Computed values

the Σ3 (112) symmetric tilt grain boundary about the [1-10] axis in CsCl-type RuAl, with Cu substituting for Al (areal solute density 1.15 atoms/nm²) was studied in DFT (r2SCAN) (remark: not checked against measurements; a lower, rearranged form isn't counted), where its E<sub>seg</sub> (best site, relative to the matching site in bulk RuAl, negative if bound) equals -0.35 eV.